First-principles data

formula; system; theory; remark; result
gas-phase ligand exchange Pt(MeCp)(CH3)3 + AlCl3 → Pt(MeCp)(CH3)2Cl + Al(CH3)Cl2; -; PBE0-D3(BJ)//ωB97X-D3(BJ); not checked against measurements; 298 K reaction enthalpy 59.8 kJ mol⁻¹
metathesis reaction Ti(CH3)Cl3 + Al(CH3)3 → Ti(CH3)2Cl2 + Al(CH3)2Cl in the gas phase; -; CCSD(T)//ωB97X-D3(BJ); not checked against measurements; 298 K reaction enthalpy 4.8 kJ mol⁻¹
gas-phase reaction between AlH(CH3)2 and SiF2 yielding the insertion product Al(SiHF2)(CH3)2; -; r²SCAN-D4//ωB97X-D3(BJ); -; 298 K reaction enthalpy -135.4 kJ mol⁻¹
gas-phase reaction Rh(MeCp)(chd) + NH3 → Rh(NH2)(chd) + MeCpH; chd: 1,3-cyclohexadiene; ωB97M(2)//PBE0-D3(BJ); not checked against measurements; ΔH_298K for the reaction 225.7 kJ mol⁻¹
the gas-phase ligand exchange Pt(CH3)3Cp + AlH3 → PtH(CH3)3 + AlH2Cp; -; PBE0-D3(BJ)//ωB97X-D3(BJ); "not checked against measurements; a species has a lower, rearranged form"; 298 K reaction enthalpy 76.1 kJ mol⁻¹
gas-phase protolysis Ru(CH3)Cp(CO)2 + HCl → RuCpCl(CO)2 + CH4; -; ωB97M-V//ωB97X-D3(BJ); this method missed its lab check on transition metals' reaction enthalpies; "298 K reaction enthalpy -102.9 kJ mol⁻¹; Gibbs free energy of reaction at 100 °C and 1 bar -102.3 kJ mol⁻¹; Gibbs free energy of reaction at 200 °C and 1 bar -101.7 kJ mol⁻¹; Gibbs free energy of reaction at 300 °C and 1 bar -100.9 kJ mol⁻¹; Gibbs free energy of reaction at 400 °C and 1 bar -99.9 kJ mol⁻¹"
gas-phase reaction Ta(NEt2)5 + H2S → Ta(NEt2)4(SH) + HNEt2; -; ωB97M(2)//PBE0-D3(BJ); not checked against measurements; ΔH_298K for the reaction -48.2 kJ mol⁻¹
gas-phase reaction SbH2(OiPr) → SbH3 + Me2CO; -; CCSD(T)//PBE0-D3(BJ); not checked against measurements; ΔH_298K for the reaction 50.3 kJ mol⁻¹
the gas-phase reaction Al(CH3)2I → Al(CH3)2 + I; -; PBE0-D3(BJ); not checked against measurements; "ΔH_298K of reaction 354.8 kJ mol⁻¹; reaction entropy change, ΔSr, at 298 K and 1 bar 124 J/(mol K)"
gas-phase abstraction Ru(C2H5)Cp(CO)2 + Cl → Ru(C2H4)Cp(CO)2 + HCl; -; r²SCAN-D4//ωB97X-D3(BJ); the same calculation in ωB97M-V missed its lab check on transition metals' reaction enthalpies; 298 K reaction enthalpy -68.6 kJ mol⁻¹
gas-phase reaction Al(dmap)Cl2 → Al(dmap)Cl + Cl; dmap: 1-dimethylamino-2-propoxide; rev-vdW-DF2//PBE0-D3(BJ); not checked against measurements; ΔH_298K of reaction 502.9 kJ mol⁻¹
the gas-phase reaction Pt(PF3)4 → Pt(PF3)3 + PF3; -; rev-vdW-DF2//PBE0-D3(BJ); not checked against measurements; ΔH_298K of reaction 93.1 kJ mol⁻¹
gas-phase reaction SiH2Br2 + HF → SiHFBr2 + H2; -; ωB97M-V//PBE0-D3(BJ); -; "ΔH_298K for the reaction -125.8 kJ mol⁻¹; reaction Gibbs free energy at 298 K and 1 bar -120 kJ mol⁻¹; reaction Gibbs free energy at 500 K and 1 bar -117 kJ mol⁻¹; reaction Gibbs free energy at 700 K and 1 bar -114 kJ mol⁻¹"
gas-phase reaction between TiF4 and SiF2 yielding the insertion product Ti(SiF3)F3; -; CCSD(T)//ωB97X-D3(BJ); the same calculation in ωB97M-V missed its lab check on transition metals' reaction enthalpies; 298 K reaction enthalpy -81.0 kJ mol⁻¹
gas-phase reaction Si3H8 → SiH3SiH2 + SiH3; -; rev-vdW-DF2//PBE0-D3(BJ); not checked against measurements; ΔH_298K of reaction 295.3 kJ mol⁻¹
metathesis reaction Ga(CH3)3 + SiH2Cl2 → GaH(CH3)2 + SiHCl2CH3 in the gas phase; -; PBE0-D3(BJ)//ωB97X-D3(BJ); not checked against measurements; 298 K reaction enthalpy -28.1 kJ mol⁻¹